DFT results

Formula & Case & Functional & Remark & Isotropic ²⁷Al hyperfine coupling a [MHz] & Axial ²⁷Al hyperfine coupling b (A∥ = a + 2b) [MHz] \\
\hline
AlN & Se atom occupying a N lattice site, charge 0, spin 1/2, about Cs symmetry, nucleus: Al with 4 N at 1.88 to 1.92 Å, 3.27 Å from the atom with the most spin & PBEsol on HSE06 geometries & the isotropic part lacks core polarization & 57.8 & 0.98 \\
α-Al₂O₃ & Au atom occupying an Al lattice site, charge -1, spin 1/2, about C1 symmetry, nucleus: Al with 6 O at 1.84 to 2.01 Å, 2.86 Å from the atom with the most spin & r2SCAN on HSE06 geometries & the isotropic part lacks core polarization & -6.57 & 0.49 \\